r2SCAN run on monoclinic Na2GeHfSe4 (space group P2/m), neutral Hf-on-Na antisite (site 1 of 2), 32-atom simulation cell finished: calculated width of the largest electronic gap close to EF = 1.019 eV, calculated gap between the highest occupied and lowest unoccupied levels = 0.000 eV